Simulation summary

Q: What does HSE give for a sheet of PtZrTiS6 (+0.75% biaxial strain in its plane)?
A: The IP is 6.8 eV.

Task: estimate the PET-OMat-S (machine-learned potential) result for HfNbO4 (P21, no. 4) (remark: without LO-TO splitting).
Answer: ω_max(Γ) 718 cm⁻¹